Simulation summary

formula; space group; case; functional; remark; result
GaAl₃P₄; P4̄3m; carbon incorporated on the aluminum sublattice (CAl), alloy with ordered site occupancies; G0W0@r2SCAN + r2SCAN relaxation energies; "a charge may not be stable; not converged with the cell's size; not checked against measurements"; "ε(0/+) − E_v 1.86 eV; ε(−/0) − E_v 1.97 eV"
the transition state of the gas-phase abstraction Si(CH3)4 + NH2 → Si(CH2)(CH3)3 + NH3; -; doublet path; ωB97X-D3(BJ); -; "r(C–H) for the bond being broken 1.30 Å; C-H Mayer bond order (breaking bond) 0.56; distance between the N and H atoms of the bond being made 1.30 Å; MBO(N···H) for the bond being formed 0.51"
theta-Al₂O₃; -; nitrogen incorporated on the oxygen sublattice (NO), at the O site with 3 Al neighbors (average distance 1.83 Å), spin moment 0 μB in the +3 charge state and 1 μB in the +2 charge state; HSE06 hybrid DFT; "it has rearranged away from the named sites; the same atoms are lower as another defect; a lower electronic state was found; one vibration describes it poorly; such values missed their lab check"; "HR factor, q = +3, starting at the q = +2 geometry 24; effective phonon frequency ħΩ for charge state +3 in the +3/+2 configuration coordinate diagram 74 meV; HR factor, q = +2, starting at the q = +3 geometry 88; effective phonon frequency ħΩ for charge state +2 in the +3/+2 configuration coordinate diagram 57 meV"
amorphous Al2O3 on amorphous SiO2; -; "O atom (bonded to 2 Al at 1.68 to 1.74 Å with an angle of 125°; 2.1 Å from the defect's centre; 1.7 Å into the amorphous Al2O3 from the interface) at an O vacancy (charge +2; 0.5 Å into the amorphous Al2O3 from the interface) in a stack"; r2SCAN ΔSCF on HSE06 geometries; "atoms' shifts narrowly missed their lab check; one small model of the interface; includes a wider rearrangement of the stack"; core-level shift (CLS) of O 1s from its mean binding energy inside the pristine (defect-free) amorphous Al₂O₃ -0.98 eV
an O vacancy in amorphous Ga2O3; -; 180-atom sample no. 6; HISS + transition-state theory with r2SCAN prefactors; "a learned potential made the glass; not checked against measurements; corrected for the glass's own relaxation"; lg(D_0 / cm² s⁻¹), charge state +2, Arrhenius fit over 100–400 °C -0.7
amorphous In-Zn oxide (In:Zn = 2:1); -; "O atom (neighbours In at 2.15 Å (which has 6 O), In at 2.17 Å (5 O), In at 2.28 Å (6 O), In at 2.37 Å (5 O); 2.5 Å from the defect) at an O vacancy (charge +2; the missing O was bonded to 3 In; nearest metals In at 2.3 Å, In at 2.7 Å, In at 2.8 Å, Zn at 2.9 Å and Zn at 3.0 Å), 1 eV broadening, energy scale calibrated to ZnO's measured peak"; r2SCAN with half a core hole; "not checked against measurements; a learned potential made the glass; includes a lasting rearrangement of the glass"; "O K-edge absorption intensity at the top of peak 1 of 3 (as a cross section) 1.10 Mb; σ_abs at O K-edge peak 2 of 3 0.72 Mb; O K-edge XANES peak cross-section (peak 3 of 3) 0.96 Mb"
single Si vacancy in the near-interface region of Si₂N₂O on (001)-oriented Si; -; 3.5 Å into the Si from interface 2, at a site bonded to 4 Si; HISS; "one site in one model; a nearby site is lower; a lower state of another sort isn't counted; includes a wider rearrangement of the stack; its rebonding leaves an atom further out short of a bond; not converged with the cell's size; the same calculation in HSE06 missed its lab check"; spacing of the (q/q−1) and (q+1/q) charge transition levels, U_eff = ε(q/q−1) − ε(q+1/q), at q = +1 1.08 eV
vitreous Ta₃N₅; -; reaction Ta-N + H2 → Ta-H + H-N of one molecule with one Ta-N bond, one representative scissile bond (2.15 Å), attacked Ta centre bound to 6 N, leaving-group N bound to 4 Ta at 77°, 103° and 163° to the scissile bond; r2SCAN+rVV10; "a learned potential made the glass; the attacked bond doesn't fully break"; "calculated zone-center band gap of the transition-state supercell 1.68 eV; calculated cell bandgap at the Γ point after the reaction 1.58 eV"